Computed values

MgO, niobium-for-magnesium substitution, charge +2, spin 1/2, about D4h symmetry, nucleus: Mg with 6 O at 2.05 to 2.15 Å, 3.04 Å from the atom with the most spin, mean of 4 alike | r²SCAN on HSE06 geometries | C$_{Q}$(²⁵Mg) -1.67 MHz | Voronoi spin population of the atom 0.003 electrons